Within GGA-PBEsol, MgNiGe [P4/nmm, No. 129] is found to have a phonon-limited resistivity at 300 K of 15.4 μΩ cm. SiNF [Pca21, No. 29] was studied in HSE, where its calculated band gap equals 7.30 eV. LiNi3O4 [I4/mmm] was studied in r2SCAN+U, where its volume equals 8.7 Å³ per atom. Nb5B8Cl2 [Immm] (wavelength: 633, thickness: 10) was studied in r2SCAN+rVV10, where its least plasma energy over polarisations equals 0.46 eV, its reflectance at 633 nm equals 56 %, its plasmonic quality −ε1/ε2 at 633 nm equals 0.29, its lightness L* equals 76, its redness a* equals 2 and its yellowness b* equals 10. KCu4In4 [I4/m, No. 87] was studied in r²SCAN, where its formation energy equals 0.03 eV per atom. Within r2SCAN, of the electrons alone, at long wavelengths, RbGeF3 [P21/m, No. 11] is found to have a refractive index of 1.534 and a birefringence of 0.112. In6S7 [P21/m, No. 11] was studied in r²SCAN, where its magnetic moment equals 0.00 μB per atom. HgZn3S4 [I-42m] was studied in r²SCAN, where its static dielectric constant equals 10.7. SrF2 [P-62m] was studied in HSE, where its calculated least direct gap equals 9.04 eV. Within HSE, LuMgCuAs2 [P3m1] is found to have a formation energy of -0.93 eV per atom. Within GGA-PBEsol, Zn2VN3 [Cmc21] (temperature: 300) is found to have a lattice thermal conductivity in its best direction at 300 K by the Boltzmann equation in PBEsol of 27.24 W/(m K), a lattice thermal conductivity in PBEsol at 300 K in the worst direction of 25.11 W/(m K), a ratio of the lattice thermal conductivity in PBEsol at 300 K in the best direction to that in the worst of 1.1, a mean lattice thermal conductivity with one isotope of each element at 300 K by the Boltzmann equation in PBEsol of 26.87 W/(m K), a mean width of the phonons, as a share of their frequency, at 300 K by the Boltzmann equation in PBEsol of 1.3 % and a free path beyond which half of the heat is carried at 300 K by the Boltzmann equation in PBEsol of 275.7 nm. Cs3Sc2Cl9 [R-3c, No. 167] was studied in r2SCAN, of the electrons alone, at long wavelengths, where its birefringence equals 0.002 and its refractive index equals 1.716. Within DD-r2SCANH with spin-orbit coupling, LuSc(BO3)2 [R-3, No. 148] is found to have a calculated band gap of 8.22 eV. LaO3H3 [C2/m] was studied in HSE, where its calculated least direct gap equals 5.30 eV, its density equals 4.36 g/cm³ and its energy above competing phases equals 114 meV/atom. Experimentally, LaO3H3 (P63/m) has a density of 4.44 g/cm³. Within G0W0 with spin-orbit coupling, wulfenite (PbMoO4) [I41/a, No. 88] is found to have a calculated band gap of 4.25 eV. Ta6BeGe [Pm-3, No. 200] was studied in r²SCAN, where its density equals 14.55 g/cm³, its energy above competing phases equals 270 meV/atom, its cohesive energy equals 6.93 eV/atom and its states at Fermi level equals 1.28 per eV per atom.